| crystal | space group | case | theory | remark | formation energy [eV per atom] |
|---|---|---|---|---|---|
| trigonal RuCoNiAl3 | P-3m1 | P-3m1 order with 0% unlike pairs | DFT (LDA) | doubtful: it includes the strain energy of another functional's geometry | -0.67 |
| PbHf2ZrO7 | P21/m | - | DFT-r2SCAN | - | -3.37 |
| orthorhombic BaCaMg4Sb4 | Cmmm | - | DFT-PBEsol | - | -0.65 |
| rhombohedral Bi2S2Se | R-3m | - | PET-OMAD-S+D3(BJ) (machine-learned potential) | - | -0.45 |
| trigonal Ti4S4Se3Te | P3m1 | - | r2SCAN+D3(BJ) | - | -1.38 |
| trigonal CsAsO2 (cesium metaarsenite) | P3121 | - | DFT-r2SCAN | - | -1.55 |
| trigonal In4TeSe2S | P3m1 | - | rev-vdW-DF2 | - | -0.44 |
| NbW3S3Se5 | P3m1 | - | rev-vdW-DF2 | - | -0.77 |
| Fe5Co3 | I4/mmm | - | DFT-HSE06 | - | -0.32 |
| rhombohedral ScInGaAlS6 | R3 | - | DFT-HSE06 | - | -1.05 |
| Sr3AsClBr2 | P4/mmm | - | DFT (LDA) | doubtful: it includes the strain energy of another functional's geometry | -2.08 |
| tetragonal Li2CuCl3 | I4/mmm | - | DFT-r2SCAN | - | -1.52 |